Computed values

r2SCAN predicts that BaSi6N8 (No. 44) (remark: signs depend on the cell's orientation) has an electronic contribution to the Pockels coefficient r13 of -0.16 pm/V.
r2SCAN predicts that the 197Au Mössbauer spectrum of Sc2AuZn16 (R3m) has an Au quadrupole splitting of -0.51 mm/s, an EFG tensor eigenvalue V_zz for Au of -4.84 ×10²¹ V/m² and an asymmetry parameter of the electric field gradient at Au of 0.00.
r2SCAN gives PtGaAl4 (No. 141) an EFG tensor eigenvalue V_zz for Pt of -2.74 ×10²¹ V/m² and an asymmetry parameter of the electric field gradient at Pt of 0.00.
HSE06 gives V(As) in Ca3In2As4 (No. 58) (4g site at (0.26, 0.57, 0)) a donor level (+/0) above E_v of 0.47 eV, a donor ionization energy (+/0) of 0.40 eV, an acceptor ionization energy (0/-) of 0.57 eV and an acceptor level (0/-) below E_c of 0.30 eV.
HSE06 gives Sn(As) in GeSi2As3 (No. 12) (4i position, fractional coordinates 0.34, 0, 0.95) an acceptor ionization energy (0/-) of 0.06 eV and an acceptor level (0/-) below E_c of 1.19 eV.
r2SCAN + SOC predicts that Fe3CoPd4 (No. 12) has a m_orb(Co) for M ∥ [1 0 0.48] of 0.091 μB and a m_orb(Co) for M ∥ [0.02 0 1] of 0.091 μB.
HSE06 + SOC predicts that holes in MgC2 (P42/mnm) has a thermopower at 900 K for a doping level of 1e+18 cm⁻³ of 870 μV K⁻¹, a thermopower at 900 K for a doping level of 1e+19 cm⁻³ of 671 μV K⁻¹, a thermopower at 900 K for a doping level of 1e+20 cm⁻³ of 473 μV K⁻¹ and a thermopower at 900 K for a doping level of 1e+21 cm⁻³ of 277 μV K⁻¹.
r2SCAN + SOC gives VCrRh6 (P-6m2) an orbital moment of Cr for c-axis magnetisation of 0.008 μB and an orbital magnetic moment of chromium with spins along the a axis of 0.011 μB.
r2SCAN gives Ti3AuAl2 (No. 65) an asymptotic Curie temperature of 296 K.
r2SCAN with HSE06 band edges predicts that Fe(Zn) in LaZnSbO (No. 129) has an acceptor level (0/-) below E_c of 0.08 eV.
r2SCAN + SOC gives Ni2Pd6Zn (No. 69) an orbital moment of Ni for c-axis magnetisation of 0.085 μB.
r2SCAN with HSE06 band edges gives Cl on O's site in LaNbO4 (I41/a) (in the growth that favours it most) (remark: further charges may be stable) a formation energy in the +1 charge state with the Fermi level at the valence band maximum of -2.15 eV.
r2SCAN + SOC gives CdTcF6 (No. 148) an anisotropy constant K of -0.43 MJ/m³ and a magnetic anisotropy ΔE of -0.31 meV per magnetic atom.
r2SCAN gives the Mössbauer hyperfine parameters of 193Ir in HfNiIrPt (No. 47) an Ir quadrupole splitting of 2.01 mm/s, an EFG tensor eigenvalue V_zz for Ir of 11.5 ×10²¹ V/m² and an asymmetry parameter of the electric field gradient at Ir of 0.91.
HSE06 predicts that Si(Al)–V(O) in theta-Al2O3 (No. 12) (remark: some electrons of Si_Al–v_O(-4) may be the host's own; Si_Al–v_O(-4) may not be converged) has a total magnetisation (charge state -4) of 1 μB.
HSE06 + SOC gives BaSrPdO3 (No. 12) a ratio of electrical conductivity to relaxation time at 900 K without doping of 0.00011 ×10¹⁸ per Ω m s.
r2SCAN gives LaAu2Al (No. 62) an EFG tensor eigenvalue V_zz for Au of -19.7 ×10²¹ V/m² and an asymmetry parameter of the electric field gradient at Au of 0.72.
r2SCAN gives Mg4AuGe (P4/mmm) an EFG tensor eigenvalue V_zz for Au of -7.15 ×10²¹ V/m² and an asymmetry parameter of the electric field gradient at Au of 0.00.
r2SCAN with HSE06 band edges predicts that Zr(Mg) in Mg6ZrO8 (No. 225) (remark: The perfect crystal gains by a distortion that a defect or a carrier set off in another calculation, so it is probably unstable at 0 K, and these numbers are for the undistorted form) has a double acceptor level (-/2-) below E_c of 0.03 eV.
r2SCAN + SOC gives Sr3Fe2IrO9 (No. 164) an orbital moment of Fe for c-axis magnetisation of 0.018 μB, an orbital moment of Ir for c-axis magnetisation of -0.005 μB, an orbital magnetic moment of iron with spins along the a axis of 0.017 μB and an orbital magnetic moment of iridium with spins along the a axis of -0.006 μB.
r2SCAN predicts that the Mössbauer hyperfine parameters of 193Ir in La5Ir2Ag2 (No. 64) has an Ir quadrupole splitting of -1.60 mm/s, an EFG tensor eigenvalue V_zz for Ir of -10.3 ×10²¹ V/m² and an asymmetry parameter of the electric field gradient at Ir of 0.20.
r2SCAN predicts that the Mössbauer hyperfine parameters of 189Os in Na2BaOsO5 (No. 71) has an Os quadrupole coupling constant of 3.37 mm/s, an EFG tensor eigenvalue V_zz for Os of 4.73 ×10²¹ V/m² and an asymmetry parameter of the electric field gradient at Os of 0.06.
r2SCAN gives NbVNiPt (No. 47) an asymmetry parameter of the electric field gradient at Nb of 0.65.
r2SCAN + SOC predicts that CoPd12Cu3 (No. 123) has an orbital magnetic moment of cobalt with spins along the a axis of 0.082 μB.
r2SCAN with HSE06 band edges predicts that Al(Ti) in TiO2(B) (No. 12) (Wyckoff position 4i (0.19, 0, 0.78), at the chemical potential limit that most favours the defect) (remark: further charges may be stable) has a formation energy in the 0 charge state with the Fermi level at the valence band maximum of 1.85 eV.
r2SCAN predicts that SnV4O12 (C2) has an rms vibrational amplitude of tin along a single axis at T = 298 K of 0.092 Å, an rms vibrational amplitude of vanadium along a single axis at T = 298 K of 0.105 Å and an rms vibrational amplitude of oxygen along a single axis at T = 298 K of 0.140 Å.
r2SCAN + SOC predicts that Co2NiPdN (No. 123) has an anisotropy constant K of -1.46 MJ/m³ and a magnetic anisotropy ΔE of -0.17 meV per magnetic atom.
r2SCAN + SOC predicts that electrons in the conduction band of Sb2Te3 (No. 164) (remark: The undoped crystal's own electrons and holes change the coefficient by 10 μV/K or more up to 10¹⁸ per cm³ at 300 K, up to 10¹⁹ at 600 K and up to 10²⁰ at 900 K, and the second set's often at heavier doping and lower temperature too. Those values hang on the gap, and on giving electrons and holes the same relaxation time. r2SCAN usually makes a gap too narrow. HSE06 gives these bands a gap of 0.16 eV) has a largest ratio of power factor to scattering time at 900 K of 89 ×10¹⁰ W/(m K² s).
r2SCAN gives the 197Au Mössbauer spectrum of Ir2AuZn8 (Cmmm) an Au quadrupole splitting of -1.89 mm/s, an EFG tensor eigenvalue V_zz for Au of -17.8 ×10²¹ V/m² and an asymmetry parameter of the electric field gradient at Au of 0.05.
r2SCAN predicts that Pt4Cu3Al (No. 139) has a width of the hyperbolic region of 0.00 eV.
r2SCAN gives CuAlBr4 (P-42c) (remark: signs depend on the cell's orientation) a NLO coefficient d14 of -0.21 pm/V.
HSE06 predicts that O(As) in chalcopyrite BeGeAs2 has an acceptor ionization energy (0/-) of 0.60 eV, an acceptor level (0/-) below E_c of 0.69 eV, a double acceptor level (-/2-) above E_v of 1.04 eV and a double acceptor level (-/2-) below E_c of 0.25 eV.